First-principles data

- C2PSnV4 (P-6m2): r²SCAN electric field gradient Vzz at Sn -26.8 ×10²¹ V/m², electric field gradient asymmetry η at the tin nucleus 0.04, electric field gradient Vzz at C 0.35 ×10²¹ V/m², electric field gradient asymmetry η at the carbon nucleus 0.14, electric field gradient Vzz at P -3.43 ×10²¹ V/m², electric field gradient asymmetry η at the phosphorus nucleus 0.06
- GaO6RuSr2 (Fm-3m): r²SCAN electric field gradient Vzz at Sr 0.076 ×10²¹ V/m², electric field gradient asymmetry η at the strontium nucleus 0.00, Sr quadrupolar coupling magnitude 0.562 MHz, position of the highest-frequency peak in the strontium NQR spectrum 0.094 MHz, electric field gradient Vzz at Ga -0.012 ×10²¹ V/m², electric field gradient asymmetry η at the gallium nucleus 0.00